crystal & symmetry & system & method & remark & work function [eV] \\
\hline
Al$_5$NiCo$_2$Ir$_2$ & - & (110) slab, t$_{film}$ ≈ 8 Å, surface ∥ parent {101}_tet & BLYP & - & 4.10 \\
ZnIr$_3$Fe$_2$ & P4/mmm & (110) face, slab thickness = 7.6 Å & DFT (LDA) & - & 4.81 \\
Ag3Al & P-6m2 & (11-20) surface, 5.8 Å film & HISS & - & 3.95 \\
Pt$_2$RuSc$_3$ & - & (10$\bar{1}$0) slab, thickness ≈ 12 Å, indexed as {211} in the underlying cubic cell, Cu substituted for the outermost Pt & rVV10 & - & 3.67 \\
NiRh$_3$Ru$_4$ & P$\bar{6}$m2 & (11$\bar{2}$0) face, slab thickness = 5.4 Å & DFT-HSE06 & doubtful & 4.39 \\
In5Bi & R32 & (10-10) surface, 9.9 Å film & DFT (LDA) & doubtful: the cells may differ in a second way, such as a distortion that only some of them made, so their differences needn't come from the stated change & 4.08 \\
Co$_2$CaSi$_2$ & - & (100) slab, thickness ~10 Å, Ni replacing the outermost Co atoms & DFT-r2SCAN & - & 4.07 \\
Zn$_6$Cu$_5$ & Immm & (010) face, slab thickness = 9.4 Å & DFT-r2SCAN & - & 4.29 \\
Sn$_2$GaSb & I$\bar{4}$2d & (110) face, slab thickness = 6.7 Å & DFT-PBEsol & - & 4.37 \\
Au$_2$ScMg & Fm$\bar{3}$m & (110) face, slab thickness = 9.3 Å & HSE12s & - & 3.77 \\
RbO$_2$F$_2$ & C2/m & (100) face, slab thickness = 6.7 Å & DFT (LDA) & - & 6.15 \\
Sn$_2$Au$_2$Ba & P4/nmm & (100) face, slab thickness = 7.1 Å & DFT-r2SCAN & - & 3.75 \\